Relaxed structures from a DFT study of these cases:
- an O vacancy near the interface of amorphous HfO2 on amorphous InGaZn4O7
- an O vacancy with added NH near the interface of amorphous HfO2 on amorphous InGaZn4O7

They can include metastable forms and reference structures, such as a clean host or a free molecule. Learned potentials proposed many of the starting structures, and made any amorphous part.

A periodic cell (Ga11HHf40In11NO156Zn44, charge +6), relaxed in r2SCAN:
264
Lattice="11 0 0 0 11 0 0 0 26.5684" pbc="T T T"
O 4.352 8.66 0.073
O 2.977 6.386 0.573
O 0.005 7.084 0.561
O 9.754 9.489 0.888
In 1.43 2.568 0.95
O 6.741 8.973 0.985
Zn 7.378 7.143 1.2
O 1.928 9.992 1.186
O 6.201 5.596 1.29
Zn 0.095 10.816 1.272
O 1.235 4.537 1.433
Zn 2.903 8.318 1.446
Zn 5.952 1.83 1.467
O 5.232 0.009 1.637
In 7.992 10.49 1.663
Zn 4.413 5.927 1.953
O 10.832 1.576 2.118
Zn 3.363 0.074 2.173
Zn 10.188 7.828 2.206
O 7.772 1.414 2.409
O 2.599 1.821 2.516
O 5.317 3.325 2.488
Zn 5.538 9.1 2.626
O 8.874 4.11 2.683
Zn 6.899 4.376 2.698
O 8.438 7.247 2.833
O 4.209 7.755 2.827
Ga 9.259 2.354 2.869
Zn 1.443 5.168 3.202
O 3.426 5.392 3.587
O 7.057 9.914 3.635
O 0.089 6.489 3.658
Zn 0.968 1.829 3.802
In 3.722 3.203 3.751
O 10.281 9.171 3.898
O 3.993 10.505 4.001
In 9.04 5.667 4.147
Zn 5.791 0.238 4.359
O 1.699 3.524 4.434
O 2.183 8.324 4.54
Zn 8.23 8.653 4.497
O 9.937 1.848 4.582
O 7.074 4.847 4.622
Ga 3.596 7.004 4.582
Zn 10.132 10.913 4.741
Ga 0.399 7.934 4.772
O 5.03 2.032 5.009
O 1.273 0.259 5.117
Ga 2.735 9.987 5.175
Zn 6.373 3.324 5.467
O 8.274 7.148 5.698
O 5.047 7.347 5.662
Zn 1.033 4.642 5.922
O 10.048 4.91 5.884
Zn 6.516 6.111 6.076
O 8.897 10.345 6.13
Zn 9.556 3.028 6.154
O 2.376 6.047 6.24
O 6.001 10.82 6.391
O 0.101 7.891 6.581
Ga 1.185 1.289 6.678
Zn 5.392 8.952 6.654
Zn 4.674 1.284 6.764
O 7.755 2.371 6.768
Ga 7.685 0.456 6.935
O 5.359 4.443 6.889
O 3.285 9.424 6.888
O 0.454 2.929 6.957
In 9.476 6.501 7.323
Zn 10.199 9.504 7.346
O 2.866 1.073 7.424
Zn 3.701 5.221 7.403
Zn 1.996 7.605 7.509
O 0.166 0.187 7.764
O 7.645 5.433 7.987
O 6.369 8.26 8.282
In 6.61 3.564 8.384
O 5.232 1.954 8.548
Ga 2.658 10.385 8.456
Zn 0.641 3.795 8.738
O 10.718 5.508 8.741
O 9.426 8.311 8.745
O 7.723 0.208 8.77
O 3.529 6.803 8.786
O 2.611 4.053 8.887
O 1.542 8.956 8.912
Zn 3.318 2.265 9.203
Zn 4.618 8.303 9.287
Ga 0.258 0.843 9.488
Zn 5.798 0.441 9.59
In 6.682 6.383 9.551
O 4.232 10.182 9.591
In 7.716 9.254 9.727
O 2.067 0.688 9.856
O 10.742 2.516 9.915
O 5.33 4.841 10.146
In 10.946 8.81 10.263
Zn 8.279 1.302 10.4
O 7.327 3.028 10.408
In 3.272 5.442 10.361
Ga 10.245 5.818 10.446
O 10.196 10.766 10.476
O 8.393 6.044 10.837
O 6.025 8.001 10.776
O 4.028 1.961 11.121
O 6.935 10.88 11.148
O 0.545 6.988 11.159
Zn 5.532 3.219 11.33
Zn 8.407 4.178 11.546
O 8.912 8.778 11.453
In 3.374 10.926 11.461
O 10.392 4.463 11.75
Zn 10.826 2.557 11.883
O 1.673 9.73 11.916
O 2.267 4.524 12.088
O 3.714 6.863 12.065
O 9.088 1.577 12.249
Zn 9.223 10.546 12.194
Zn 2.091 7.923 12.274
Zn 2.713 2.655 12.444
Zn 8.252 7.307 12.438
Ga 5.164 7.988 12.408
Zn 0.566 5.663 12.827
O 4.623 9.768 12.8
Zn 6.413 10.675 13
O 4.963 3.813 13.203
O 0.97 1.746 13.262
Zn 0.801 10.697 13.32
Zn 3.526 5.281 13.364
O 6.463 7.056 13.369
O 8.095 4.132 13.515
O 9.731 6.572 13.568
O 3.462 1.296 13.758
O 6.566 1.515 13.769
Ga 8.26 2.264 13.776
Zn 6.258 5.053 13.78
O 10.096 9.92 13.874
O 1.469 7.194 13.951
Zn 10.659 8.099 14.453
O 7.154 9.535 14.474
Hf 4.978 2.197 14.826
O 0.348 4.679 14.75
Zn 3.96 10.1 14.848
O 4.327 8.163 14.991
O 9.233 1.406 15.062
Hf 8.875 5.532 15.081
O 1.843 10.448 15.059
Hf 1.848 1.517 15.232
O 3.469 5.578 15.207
Hf 8.712 10.463 15.393
O 6.947 5.777 15.455
Hf 6.336 7.803 15.551
O 3.122 2.922 15.749
H 10.868 3.186 15.714
N 0.623 5.407 15.742
Hf 2.542 7.287 15.771
O 8.72 7.549 15.883
O 4.824 0.505 15.982
O 5.544 3.67 16.096
O 0.285 2.468 16.198
O 8.454 3.856 16.17
O 0.618 8.028 16.268
O 10.595 5.666 16.425
O 7.573 0.617 16.65
O 9.988 9.794 16.723
Hf 3.7 4.494 16.921
O 6.106 9.074 17.068
Hf 1.17 9.905 17.107
Hf 8.847 2.192 17.235
O 5.471 6.568 17.156
O 2.914 8.869 17.161
O 1.774 0.847 17.284
Hf 6.774 4.764 17.406
Hf 9.871 7.789 17.632
Hf 5.933 0.054 17.705
O 2.822 6.267 17.666
O 8.371 6.004 18.1
O 10.177 0.956 18.277
O 10.252 3.537 18.271
Hf 4.474 7.935 18.325
Hf 0.815 2.283 18.444
O 2.3 3.796 18.408
O 7.503 3.102 18.474
O 5.003 4.381 18.493
O 0.28 9.228 18.801
O 0.073 6.568 18.929
O 4.945 1.456 18.981
O 8.646 8.74 18.958
O 4.824 9.839 18.964
O 7.514 0.437 19.154
Hf 9.591 5.051 19.458
Hf 1.862 5.641 19.616
Hf 9.347 10.663 19.633
O 5.662 7.409 19.926
O 2.95 7.614 19.912
Hf 4.308 3.159 19.974
O 2.374 10.496 20.29
O 0.84 1.95 20.414
Hf 4.385 0.026 20.494
Hf 7.549 7.916 20.509
Hf 7.391 2.068 20.589
O 0.298 4.654 20.596
Hf 1.227 8.849 20.586
O 8.8 3.745 20.746
O 3.057 4.476 20.798
O 9.2 1.283 20.945
O 8.852 6.507 20.882
O 5.916 3.537 21.007
O 10.825 10.312 21.088
O 3.437 1.675 21.282
O 6.145 0.606 21.41
O 8.238 9.627 21.395
Hf 10.45 2.933 21.656
Hf 4.396 7.453 21.724
O 4.661 9.564 21.826
Hf 1.704 0.683 21.923
O 2.311 6.493 21.998
O 0.04 7.769 21.998
O 6.513 7.964 22.349
O 4.899 5.647 22.402
O 1.794 9.546 22.538
O 7.431 2.505 22.758
Hf 9.727 6.316 22.765
Hf 6.43 10.145 22.807
O 10.897 1.154 22.916
O 1.486 3.211 22.918
Hf 2.96 4.646 22.878
Hf 9.828 10.075 22.898
Hf 6.365 4.204 22.997
O 10.074 4.372 23.108
O 7.779 5.731 23.232
Hf 1.591 7.743 23.498
O 4.505 3.452 23.622
O 3.73 7.902 23.603
O 8.217 10.941 23.628
O 8.979 8.158 23.715
O 2.286 0.803 23.971
O 5.677 0.579 24.26
Hf 7.102 7.295 24.356
O 10.983 6.701 24.514
Hf 0.611 2.272 24.614
O 2.471 5.759 24.583
O 6.201 9.059 24.639
O 10.929 9.689 24.603
Hf 7.635 1.604 24.718
Hf 4.063 1.916 24.919
Zn 9.263 4.041 24.927
O 9.549 2.05 24.964
O 7.328 3.755 24.974
O 5.633 6.104 25.142
O 1.985 8.346 25.425
Hf 3.936 7.156 25.453
Hf 1.965 10.376 25.548
O 2.432 2.873 25.678
O 0.083 4.026 25.672
Hf 10.017 8.173 25.713
O 3.737 0.168 26
O 8.299 7.164 25.997
O 0.766 0.878 26.22
Hf 5.596 10.249 26.207
O 5.349 2.583 26.271
Zn 6.049 4.434 26.307
Hf 1.146 5.647 26.298
O 7.323 0.431 26.382

A periodic cell (Ga11HHf40In11NO156Zn44, charge +6), relaxed in r2SCAN:
264
Lattice="11 0 0 0 11 0 0 0 26.5684" pbc="T T T"
O 4.372 8.648 0.078
O 2.949 6.384 0.546
O 10.973 7.069 0.609
In 1.399 2.544 0.923
O 6.682 8.969 0.999
O 9.685 9.461 0.977
Zn 0.079 10.803 1.133
Zn 7.306 7.148 1.249
O 6.159 5.579 1.337
O 1.853 9.987 1.268
O 1.161 4.516 1.413
Zn 2.807 8.333 1.362
Zn 5.96 1.818 1.463
O 5.172 0.014 1.565
In 7.949 10.479 1.681
Zn 4.35 5.975 1.927
Zn 3.286 0.052 2.094
O 10.794 1.563 2.07
Zn 10.158 7.853 2.25
O 7.731 1.41 2.427
O 2.595 1.83 2.487
O 5.383 3.27 2.587
Zn 5.43 9.141 2.611
O 8.841 4.105 2.707
Zn 6.893 4.399 2.737
O 4.138 7.76 2.806
Ga 9.242 2.337 2.852
O 8.392 7.236 2.862
Zn 1.415 5.151 3.17
O 3.412 5.372 3.566
O 7.006 9.893 3.619
In 3.69 3.192 3.749
O 0.069 6.468 3.674
Zn 0.946 1.809 3.754
O 10.233 9.126 3.949
O 3.995 10.471 3.932
In 9.041 5.67 4.167
Zn 5.769 0.225 4.369
O 1.663 3.517 4.401
O 9.929 1.826 4.559
O 7.062 4.82 4.642
Ga 3.573 6.984 4.585
O 2.161 8.306 4.551
Zn 8.186 8.682 4.558
Zn 10.132 10.893 4.743
Ga 0.386 7.909 4.793
O 4.986 2.01 5.004
O 1.274 0.251 5.071
Ga 2.736 9.977 5.13
Zn 6.369 3.259 5.476
O 8.201 7.123 5.712
O 5.043 7.324 5.653
Zn 1.009 4.638 5.897
O 10.014 4.907 5.903
Zn 6.494 6.074 6.124
O 8.848 10.295 6.09
Zn 9.547 3.006 6.15
O 2.361 6.046 6.213
O 5.986 10.779 6.368
Ga 1.166 1.279 6.639
O 0.056 7.855 6.592
Zn 4.65 1.214 6.741
O 7.742 2.353 6.729
Zn 5.349 8.911 6.719
O 5.353 4.478 6.838
O 3.29 9.431 6.845
Ga 7.661 0.435 6.926
O 0.452 2.928 6.909
O 2.839 1.059 7.391
Zn 3.677 5.222 7.396
In 9.443 6.493 7.369
Zn 10.163 9.494 7.359
Zn 1.975 7.595 7.507
O 0.105 0.198 7.699
O 7.586 5.473 7.986
In 6.57 3.596 8.406
O 6.332 8.25 8.351
Ga 2.654 10.374 8.425
O 5.229 1.962 8.454
O 7.713 0.199 8.744
Zn 0.624 3.796 8.699
O 9.379 8.307 8.745
O 2.608 4.051 8.824
O 10.691 5.498 8.766
O 3.503 6.826 8.771
O 1.495 8.975 8.843
Zn 3.32 2.262 9.139
Ga 0.233 0.823 9.441
Zn 4.61 8.29 9.406
Zn 5.743 0.513 9.621
In 6.693 6.41 9.634
O 4.207 10.179 9.554
O 2.046 0.695 9.819
O 10.661 2.499 9.789
In 7.68 9.272 9.782
O 5.337 4.819 10.065
Zn 8.258 1.304 10.338
In 3.29 5.44 10.324
In 10.932 8.782 10.252
O 7.33 3.041 10.363
O 10.193 10.721 10.419
Ga 10.271 5.806 10.497
O 8.409 6.064 10.875
O 5.996 7.996 10.893
O 4.151 1.898 10.992
O 0.54 6.996 11.145
O 6.886 10.889 11.099
Zn 5.594 3.257 11.394
In 3.347 10.898 11.426
O 8.884 8.768 11.493
Zn 8.358 4.21 11.581
Zn 10.746 2.551 11.75
O 10.383 4.455 11.766
O 1.692 9.634 11.883
O 2.317 4.505 11.983
O 3.757 6.838 12.047
O 9.065 1.508 12.157
Zn 2.782 2.658 12.188
Zn 2.076 7.797 12.209
Zn 9.278 10.533 12.185
Zn 8.267 7.285 12.531
Ga 5.144 7.983 12.591
O 1.029 1.621 12.836
O 4.593 9.826 12.79
Zn 0.603 5.407 13.017
Zn 6.391 10.695 12.959
O 5.016 3.874 13.192
Zn 3.598 5.259 13.307
Zn 0.885 10.654 13.285
O 7.951 3.996 13.436
O 6.491 6.997 13.498
O 3.442 1.499 13.659
O 6.503 1.502 13.727
Ga 8.222 2.198 13.671
O 9.785 6.651 13.699
O 10.173 9.899 13.845
O 1.537 7.047 13.919
Zn 6.39 4.963 14.067
Zn 10.907 8.152 14.312
O 0.709 3.886 14.432
O 7.109 9.563 14.424
Hf 1.623 1.91 14.835
Hf 4.943 2.231 14.795
O 4.373 8.198 14.835
O 9.234 1.312 14.916
Zn 4.003 10.169 14.864
O 1.943 10.761 15.034
O 3.362 5.49 15.157
Hf 8.77 10.294 15.411
O 9.674 3.883 15.538
N 10.971 4.463 15.47
Hf 9.248 5.95 15.483
Hf 6.427 7.861 15.561
O 7.266 5.81 15.701
Hf 2.618 7.268 15.735
O 3.073 2.809 15.842
O 4.965 0.556 15.973
O 5.501 3.813 15.99
O 8.672 8.041 15.959
O 0.711 8.008 16.172
O 0.446 1.739 16.411
H 0.377 4.219 16.386
O 10.283 10.01 16.666
O 7.832 0.549 16.753
Hf 9.339 2.151 16.909
Hf 3.625 4.432 16.872
O 5.247 6.681 16.999
Hf 1.377 10.219 16.997
O 2.985 8.88 17.06
O 6.145 9.13 17.094
O 9.875 6.1 17.367
Hf 6.607 4.973 17.532
O 2.514 6.071 17.534
Hf 6.075 0.126 17.702
O 8.008 3.558 17.694
Hf 10.215 8.088 17.679
O 10.582 3.56 18.001
O 2.17 0.61 18.09
Hf 4.506 8.101 18.306
O 10.104 1.078 18.486
Hf 0.987 2.139 18.534
O 2.462 3.626 18.526
O 4.939 4.4 18.482
O 0.448 9.463 18.744
O 7.651 6.036 18.861
O 4.78 10 18.89
O 8.78 8.75 18.978
O 5.215 1.535 19.125
Hf 9.47 4.899 19.143
O 7.494 0.378 19.286
O 0.401 7.041 19.303
Hf 1.847 5.598 19.538
Hf 9.362 10.693 19.73
O 3.065 7.554 19.817
O 5.659 7.515 19.886
Hf 4.229 3.14 19.951
O 0.198 4.578 20.328
Hf 7.649 7.654 20.319
O 8.741 3.521 20.405
Hf 1.141 8.637 20.443
O 0.802 1.882 20.519
Hf 4.398 10.989 20.544
Hf 7.283 1.938 20.718
O 2.496 10.161 20.732
O 3.067 4.553 20.824
O 9.06 6.367 20.897
O 5.882 3.512 21.026
O 9.122 1.174 21.136
O 10.931 10.265 21.123
O 3.37 1.639 21.158
O 8.31 9.466 21.411
O 6.109 0.525 21.583
Hf 10.357 2.905 21.553
Hf 4.397 7.437 21.632
O 4.795 9.459 21.791
Hf 1.652 0.62 21.944
O 2.217 6.613 21.929
O 10.976 7.946 22.159
O 6.606 7.779 22.278
O 4.885 5.654 22.42
Hf 6.623 9.89 22.681
O 7.428 2.505 22.77
Hf 9.692 6.298 22.774
O 1.416 3.395 22.899
Hf 2.923 4.702 22.863
Hf 9.934 9.948 22.932
O 10.895 1.178 22.965
Hf 6.266 4.169 22.992
O 9.987 4.321 23.005
O 1.533 9.781 23.195
O 7.78 5.616 23.343
O 4.427 3.447 23.626
Hf 1.563 7.726 23.552
O 3.693 7.914 23.552
O 8.243 10.852 23.622
O 8.92 8.082 23.782
O 2.341 1.061 23.895
O 5.645 0.708 24.422
Hf 7.052 7.232 24.36
Hf 0.577 2.423 24.551
O 2.418 5.822 24.557
O 10.965 6.714 24.559
O 6.187 9.048 24.57
Hf 7.64 1.481 24.664
Zn 9.113 4.041 24.854
O 10.667 9.745 24.865
Hf 3.992 1.945 24.967
O 9.51 2.112 24.962
O 7.178 3.634 25.009
O 5.569 6.079 25.172
Hf 1.817 10.418 25.214
Hf 3.893 7.193 25.422
O 1.987 8.378 25.47
O 10.931 4.122 25.616
O 2.349 3.021 25.676
Hf 9.916 8.123 25.786
O 3.61 0.117 25.913
O 0.759 0.929 26.117
O 8.185 7.114 26.054
Hf 5.519 10.282 26.13
Zn 5.97 4.45 26.32
Hf 1.095 5.645 26.29
O 7.288 0.425 26.411
O 5.141 2.701 26.469

A periodic cell (Ga11HHf40In11NO156Zn44, charge +5, net moment 1 μB), relaxed in r2SCAN:
264
Lattice="11 0 0 0 11 0 0 0 26.5684" pbc="T T T"
O 4.363 8.651 0.07
O 2.968 6.388 0.566
O 10.996 7.083 0.565
In 1.416 2.569 0.93
O 9.746 9.488 0.888
O 6.747 8.975 0.975
Zn 7.363 7.137 1.202
O 1.927 9.993 1.174
O 6.193 5.584 1.289
Zn 0.092 10.816 1.254
O 1.229 4.537 1.428
Zn 2.902 8.321 1.431
Zn 5.938 1.83 1.458
O 5.223 0.005 1.619
In 7.985 10.498 1.654
Zn 4.405 5.932 1.944
O 10.822 1.576 2.11
Zn 3.355 0.08 2.159
Zn 10.178 7.831 2.21
O 7.767 1.422 2.397
O 2.588 1.827 2.504
O 5.319 3.314 2.506
Zn 5.532 9.109 2.607
O 8.869 4.116 2.695
Zn 6.893 4.378 2.705
O 8.427 7.25 2.835
O 4.206 7.761 2.822
Ga 9.254 2.358 2.866
Zn 1.434 5.172 3.196
O 3.418 5.399 3.582
O 7.046 9.921 3.629
In 3.711 3.206 3.748
O 0.081 6.492 3.662
Zn 0.961 1.832 3.792
O 10.274 9.175 3.901
O 3.978 10.518 3.993
In 9.027 5.676 4.16
Zn 5.778 0.237 4.365
O 1.69 3.529 4.43
O 2.176 8.33 4.54
Zn 8.216 8.665 4.504
O 9.931 1.855 4.58
O 7.062 4.856 4.629
Ga 3.592 7.012 4.579
Zn 10.125 10.918 4.744
Ga 0.391 7.938 4.777
O 5.017 2.036 5.012
O 1.263 0.267 5.117
Ga 2.727 9.996 5.174
Zn 6.359 3.331 5.473
O 8.268 7.16 5.704
O 5.04 7.355 5.663
Zn 1.024 4.651 5.921
O 10.037 4.921 5.896
Zn 6.509 6.119 6.093
O 8.881 10.353 6.125
Zn 9.546 3.037 6.157
O 2.366 6.055 6.239
O 5.991 10.825 6.392
O 0.09 7.901 6.583
Ga 1.172 1.3 6.68
Zn 5.374 8.956 6.675
Zn 4.662 1.289 6.766
O 7.744 2.383 6.767
Ga 7.673 0.468 6.94
O 5.342 4.45 6.886
O 3.28 9.435 6.885
O 0.447 2.944 6.957
In 9.463 6.513 7.344
O 2.852 1.078 7.422
Zn 3.688 5.232 7.413
Zn 10.188 9.519 7.351
Zn 1.985 7.615 7.513
O 0.131 0.217 7.76
O 7.62 5.458 7.986
O 6.348 8.271 8.301
In 6.587 3.587 8.398
O 5.218 1.967 8.539
Ga 2.653 10.394 8.462
Zn 0.623 3.814 8.743
O 9.402 8.33 8.74
O 7.711 0.226 8.772
O 10.695 5.521 8.773
O 3.504 6.815 8.792
O 2.598 4.062 8.885
O 1.513 8.979 8.892
Zn 3.305 2.275 9.21
Zn 4.606 8.301 9.321
Ga 0.248 0.856 9.491
Zn 5.77 0.467 9.603
In 6.688 6.396 9.583
O 4.216 10.186 9.595
In 7.69 9.277 9.737
O 2.059 0.701 9.855
O 10.739 2.531 9.92
O 5.322 4.841 10.119
In 10.925 8.816 10.259
Zn 8.254 1.314 10.413
O 7.329 3.052 10.411
In 3.262 5.443 10.367
Ga 10.261 5.83 10.497
O 10.191 10.77 10.471
O 6.009 8.007 10.804
O 8.396 6.052 10.855
O 4.038 1.964 11.11
O 6.897 10.903 11.142
O 0.535 7.02 11.169
Zn 5.539 3.237 11.345
O 8.877 8.802 11.453
In 3.37 10.935 11.477
Zn 8.408 4.194 11.58
O 10.409 4.477 11.785
Zn 10.82 2.566 11.89
O 1.674 9.736 11.914
O 3.709 6.863 12.048
O 2.281 4.523 12.097
O 9.086 1.57 12.243
Zn 2.071 7.908 12.242
Zn 9.237 10.555 12.202
Zn 2.72 2.666 12.443
Zn 8.206 7.335 12.456
Ga 5.144 7.989 12.452
O 4.614 9.778 12.811
Zn 0.567 5.584 12.971
Zn 6.408 10.682 13.005
O 4.989 3.827 13.196
O 0.968 1.752 13.25
Zn 0.816 10.712 13.322
Zn 3.573 5.292 13.355
O 6.437 7.035 13.389
O 8.142 4.116 13.53
O 9.674 6.649 13.572
O 3.456 1.327 13.747
O 6.574 1.523 13.768
Ga 8.278 2.26 13.788
Zn 6.328 4.99 13.859
O 1.481 7.192 13.927
O 10.112 9.921 13.87
Zn 10.719 8.112 14.386
O 7.137 9.527 14.451
Hf 4.979 2.184 14.825
O 0.187 4.758 14.848
Zn 3.972 10.058 14.888
O 9.241 1.353 15.047
O 4.309 8.127 14.971
O 1.857 10.483 15.059
Hf 1.835 1.547 15.233
O 3.436 5.545 15.201
Hf 9.004 5.593 15.151
Hf 8.712 10.398 15.4
O 7.029 5.777 15.477
Hf 6.361 7.763 15.55
H 0.065 3.347 15.731
O 3.137 2.908 15.776
Hf 2.506 7.244 15.77
N 0.633 5.491 15.91
O 8.65 7.66 15.925
O 4.849 0.49 15.973
O 5.554 3.684 16.052
O 0.269 2.507 16.192
O 8.462 3.857 16.156
O 0.631 8.089 16.227
O 10.505 5.827 16.599
O 7.618 0.576 16.663
O 10.024 9.82 16.744
Hf 3.729 4.499 16.924
Hf 8.932 2.188 17.145
O 5.451 6.527 17.12
O 2.924 8.851 17.148
O 6.084 9.045 17.066
Hf 1.21 9.93 17.101
O 1.794 0.869 17.281
Hf 6.824 4.716 17.394
Hf 9.94 7.81 17.588
Hf 5.962 0.027 17.704
O 2.845 6.258 17.706
O 8.325 5.981 18.16
O 10.21 0.96 18.266
O 10.274 3.538 18.272
Hf 4.489 7.914 18.295
Hf 0.84 2.303 18.445
O 7.529 3.008 18.422
O 2.383 3.753 18.454
O 5.05 4.34 18.479
O 0.315 9.242 18.786
O 4.981 1.433 18.984
O 8.69 8.718 18.951
O 4.822 9.824 18.956
O 0.132 6.642 19.053
O 7.508 0.352 19.169
Hf 9.637 5.065 19.442
Hf 9.374 10.655 19.595
Hf 1.896 5.65 19.658
Hf 4.292 3.138 19.939
O 5.687 7.394 19.9
O 2.995 7.612 19.937
O 2.384 10.445 20.284
O 0.847 1.929 20.408
Hf 4.394 0.005 20.487
Hf 7.392 2.047 20.52
Hf 7.582 7.888 20.463
O 0.33 4.606 20.581
Hf 1.221 8.802 20.568
O 8.803 3.749 20.7
O 3.102 4.478 20.821
O 9.203 1.281 20.896
O 8.877 6.488 20.899
O 5.912 3.505 20.987
O 10.845 10.307 21.064
O 3.427 1.648 21.253
O 6.159 0.588 21.402
O 8.258 9.587 21.389
Hf 10.437 2.915 21.624
Hf 4.434 7.458 21.701
O 4.673 9.554 21.835
Hf 1.695 0.649 21.894
O 2.21 6.474 21.964
O 10.964 7.854 22.06
O 6.525 7.942 22.324
O 4.903 5.649 22.406
O 1.787 9.537 22.538
O 7.462 2.488 22.727
Hf 9.708 6.297 22.778
Hf 6.465 10.125 22.778
O 10.902 1.149 22.891
O 1.496 3.226 22.921
Hf 2.959 4.647 22.875
Hf 9.858 9.988 22.863
Hf 6.364 4.167 22.959
O 10.069 4.352 23.096
O 7.771 5.703 23.238
Hf 1.573 7.74 23.495
O 4.508 3.435 23.603
O 3.712 7.865 23.571
O 8.252 10.896 23.614
O 8.954 8.129 23.739
O 2.278 0.797 23.954
O 5.697 0.575 24.25
Hf 7.082 7.272 24.348
O 10.974 6.689 24.529
Hf 0.617 2.268 24.583
O 2.46 5.759 24.581
O 6.183 9.041 24.617
O 10.931 9.654 24.605
Hf 7.664 1.569 24.672
Hf 4.064 1.909 24.906
O 9.564 2.036 24.95
Zn 9.254 4.017 24.916
O 7.313 3.714 24.961
O 5.618 6.095 25.156
Hf 3.925 7.159 25.44
O 2.002 8.344 25.417
Hf 1.956 10.374 25.524
O 2.429 2.861 25.662
O 0.077 4.018 25.671
Hf 9.99 8.159 25.719
O 3.738 0.148 25.97
O 8.275 7.14 26
O 0.763 0.872 26.208
Hf 5.601 10.245 26.182
O 5.298 2.591 26.289
Zn 6.042 4.422 26.291
Hf 1.135 5.646 26.288
O 7.323 0.43 26.366
